hexagonal RuCrCN in P63mc, under 2.5 GPa by PBEsol → density of states N(E) averaged over approximately E_F ± 0.2 eV 0.668 states/eV per atom
orthorhombic Mg2CuZnO4 in Amm2 by LDA → density of states N(E) averaged over approximately E_F ± 0.2 eV 0.487 states/eV per atom, electron spin polarization in an energy window around E_F -85.21 %, maximum local spin moment 0.580 μB
hexagonal NbSnS2 in P63/mmc, under 4.5 GPa by PBEsol → density of states N(E) averaged over approximately E_F ± 0.2 eV 0.288 states/eV per atom
rhombohedral Pd3NiTe4 in R3m by rev-vdW-DF2 → density of states N(E) averaged over approximately E_F ± 0.2 eV 0.538 states/eV per atom